DFT results

Crystal & Case & Method & Remark & Lower limit of the common logarithm of the Ru(0001)-to-SiO2 uptake-rate ratio at 550 °C & Upper limit of log10 of the uptake rate on Ru(0001) over that on SiO2 at 550 °C \\
\hline
bare Ru(0001) vs. a-SiO2 (4.1 OH/nm²) & initial uptake of MoCl5 after the inhibitor butanal (100 Pa; a full layer wherever it stays), precursor supplied at 10 Pa & transition-state theory on rev-vdW-DF2//r2SCAN+rVV10 (no better than guessing on published processes) & this method missed its lab check on sticking probabilities; first steps on ideal surfaces, not a film's selectivity; one patch of a glass that a learned potential made; the limits are for a further step that takes 1 s or no time; the slab has a lower form; this approach missed its lab check on selectivity; uptake on Ru(0001) is rough; uptake on SiO2 may be too low & 0.9 & 2.6 \\